Computed values

DFT (PBEsol) gives NaCdAsO₄ (I4̄) (remark: without LO-TO splitting) a highest zone-center phonon frequency of 799 cm-1.

PET-OMAD-S (machine-learned potential) gives SrAl₂SnSi (I4mm) (remark: doubtful: it relaxed to a cell whose proportions differ from the given one's by over 8%; without LO-TO splitting) a highest zone-center phonon frequency of 317 cm-1.